VO(PO$_{4}$) (C2/c) by r2SCAN meta-GGA -> band gap E$_{g}$ neglecting spin-orbit coupling (r2SCAN) 1.48 eV
Ti$_{5}$VMn$_{4}$ (P4/mmm) by r2SCAN meta-GGA -> zz component of the V electric-field-gradient tensor in its principal axis system 2.30 ×10²¹ V/m², EFG asymmetry (V) 0.00, V quadrupolar coupling constant C$_{Q}$ (absolute value) 2.90 MHz, highest zero-field quadrupole resonance frequency of the V nuclei 0.621 MHz